Ge2Si in No. 139 (initial symmetry I4/mmm) was studied in DFT-HSE06, where its density of states within about 0.2 eV of the Fermi energy equals 0.357 states/eV per atom and its average vF equals 13.81 10⁵ m/s.
Within DFT-PBEsol, CHfTi in No. 129 is found to have a density of states within about 0.2 eV of the Fermi energy of 0.557 states/eV per atom.
B11 AuTi (under uniaxial strain of +1.6% in the [001] direction) was studied in DFT-HSE06, where its density of states within about 0.2 eV of the Fermi energy equals 0.380 states/eV per atom and its average vF equals 5.946 10⁵ m/s.
Within WC, tetrataenite (FeNi) (under uniaxial strain of -2.4% in the [001] direction) is found to have a density of states within about 0.2 eV of the Fermi energy of 0.647 states/eV per atom, an average vF of 4.372 10⁵ m/s, a spin polarization near EF of -33.51 % and a largest atomic spin magnetic moment of 2.569 μB. Experimentally, unstrained Fe0.5Ni0.5 (alloy, Fm-3m) has an ordered moment of 2.6 μB (for Fe, neutron diffraction and magnetometry).
Within DFT-HSE06, Pd5In in C2/m is found to have a density of states within about 0.2 eV of the Fermi energy of 0.412 states/eV per atom.
B2BaO6Sc in No. 148 (under uniaxial strain of +1% in the [1-100] direction) was studied in r2SCAN-L, where its density of states within about 0.2 eV of the Fermi energy equals 0.522 states/eV per atom.
Co7Pd in P-6m2 (-0.5% biaxial strain in the (10-10) plane) was studied in DFT-PBEsol, where its density of states within about 0.2 eV of the Fermi energy equals 0.823 states/eV per atom, its spin polarization near EF equals -61.36 %, its largest atomic spin magnetic moment equals 1.705 μB, its E_strain equals 0.820 meV/atom and its average in-plane normal stress (+ tensile, − compressive) equals -2.200 GPa.
Co2MoTi3 in No. 164 was studied in DFT-r2SCAN, where its density of states within about 0.2 eV of the Fermi energy equals 0.484 states/eV per atom.
Ge2Ir3Nb3Si in No. 189 was studied in optB88-vdW (remark: doubtful: the average over energy may be far from the value at the Fermi level itself, and can even change the other way), where its density of states within about 0.2 eV of the Fermi energy equals 0.944 states/eV per atom.
Within DFT-r2SCAN, Pt3S2Se3Te in No. 8 (-4.5% biaxial strain parallel to (010)) is found to have a density of states within about 0.2 eV of the Fermi energy of 0.205 states/eV per atom.
Zr6AlCrO2 in Amm2 was studied in WC, where its density of states within about 0.2 eV of the Fermi energy equals 0.739 states/eV per atom.
Within BEEF-vdW, Mo3Ti in No. 225 (+2% biaxial strain parallel to (111)) is found to have a density of states within about 0.2 eV of the Fermi energy of 0.842 states/eV per atom, an average vF of 5.335 10⁵ m/s, an E_strain of 10.10 meV/atom and an average in-plane normal stress (+ tensile, − compressive) of 5.490 GPa.
CaCd in No. 62 was studied in MVS, where its density of states within about 0.2 eV of the Fermi energy equals 0.733 states/eV per atom.
Within DFT-HSE06, MnRbSe2 in No. 119 is found to have a density of states within about 0.2 eV of the Fermi energy of 0.233 states/eV per atom, a spin polarization near EF of 100 % and a largest atomic spin magnetic moment of 4.218 μB.
Within r2SCAN-L, Co6PtPd in P4/mmm (+1.2% uniaxial strain along [110]) is found to have a density of states within about 0.2 eV of the Fermi energy of 1.005 states/eV per atom, a spin polarization near EF of -72.14 % and a largest atomic spin magnetic moment of 1.850 μB.
Within TM, Hf2Rh3Y2 in No. 166 is found to have a density of states within about 0.2 eV of the Fermi energy of 0.586 states/eV per atom.
L12 Pt3Sn in Pm-3m was studied in AM05, where its density of states within about 0.2 eV of the Fermi energy equals 0.304 states/eV per atom and its average vF equals 3.107 10⁵ m/s.
Ag3Ru4 in No. 166 (-2% biaxial strain parallel to (0001)) was studied in DFT-r2SCAN, where its density of states within about 0.2 eV of the Fermi energy equals 0.942 states/eV per atom, its E_strain equals 18.40 meV/atom and its average in-plane normal stress (+ tensile, − compressive) equals -10.22 GPa.
Within DFT-r2SCAN, MnP-type PdSi in Pnma (at 4.5 GPa) is found to have a density of states within about 0.2 eV of the Fermi energy of 0.229 states/eV per atom.
Within vdW-DF2, C2Nb2SiTa2 in No. 160 (-1.2% biaxial strain parallel to (0001)) is found to have a density of states within about 0.2 eV of the Fermi energy of 0.643 states/eV per atom.
Within BLYP, Au2NaO4P in No. 121 is found to have a density of states within about 0.2 eV of the Fermi energy of 0.108 states/eV per atom.
Within r2SCAN+D3(BJ), ordered InAs0.4Sb0.6 in No. 160 is found to have a density of states within about 0.2 eV of the Fermi energy of 0.033 states/eV per atom.
Within DFT-HSE06, ZrPd2CoSi4 in Pm is found to have a density of states within about 0.2 eV of the Fermi energy of 0.233 states/eV per atom.
Within DFT-r2SCAN, HgV in No. 166 (remark: not the ground state; doubtful: it relaxed to a cell whose proportions differ from the given one's by over 8%) is found to have a density of states within about 0.2 eV of the Fermi energy of 0.830 states/eV per atom, an average vF of 2.663 10⁵ m/s, a spin polarization near EF of 50.55 %, a largest atomic spin magnetic moment of 2.210 μB and a relative total energy (P21/m phase taken as zero) of 69.49 meV/atom.
HfSi2C3 in P3m1 was studied in r2SCAN+rVV10, where its density of states within about 0.2 eV of the Fermi energy equals 0.382 states/eV per atom.
Within DFT-PBEsol, L10 AuCu in No. 123 (under uniaxial strain of -0.8% in the [110] direction) is found to have a density of states within about 0.2 eV of the Fermi energy of 0.284 states/eV per atom, an E_strain of 0.068 meV/atom and a uniaxial normal stress (compression negative) of -0.565 GPa.
LaInH6 in R-3m (on the lattice of LaRhH6) was studied in DFT-HSE06, where its density of states within about 0.2 eV of the Fermi energy equals 0.048 states/eV per atom.
InCuFe2Te4 in I-42m was studied in DFT-r2SCAN, where its density of states within about 0.2 eV of the Fermi energy equals 0.198 states/eV per atom and its largest atomic spin magnetic moment equals 3.126 μB.
Within DFT-PBEsol, Co6NiPt in No. 12 (under uniaxial strain of -1.2% in the [100] direction) is found to have a density of states within about 0.2 eV of the Fermi energy of 1.035 states/eV per atom, a spin polarization near EF of -68.55 %, a largest atomic spin magnetic moment of 1.735 μB, an E_strain of 1.209 meV/atom and a uniaxial normal stress (compression negative) of -3.211 GPa.
Within DFT-PBEsol, IrNi2Si4V2 in No. 156 (under uniaxial strain of +2% in the [0001] direction) is found to have a density of states within about 0.2 eV of the Fermi energy of 0.575 states/eV per atom, a spin polarization near EF of 35.47 %, a largest atomic spin magnetic moment of 0.590 μB, an E_strain of 3.380 meV/atom and a uniaxial normal stress (compression negative) of 3.807 GPa.
L12 Cu3Pd was studied in DFT-PBEsol, where its density of states within about 0.2 eV of the Fermi energy equals 0.386 states/eV per atom, its average vF equals 6.897 10⁵ m/s, its Voigt–Reuss–Hill shear modulus equals 57.58 GPa, its modulus of elasticity (Hill average) equals 156.0 GPa, its elastic constant C11 equals 219.0 GPa and its elastic constant C12 equals 158.3 GPa.
Within DFT-r2SCAN, Mo3NiPt2Si3 in No. 156 is found to have a density of states within about 0.2 eV of the Fermi energy of 0.543 states/eV per atom, a Voigt–Reuss–Hill shear modulus of 32.24 GPa, a modulus of elasticity (Hill average) of 91.49 GPa, an elastic constant C11 of 223.6 GPa, an elastic constant C12 of 185.2 GPa and an elastic constant C13 of 147.8 GPa.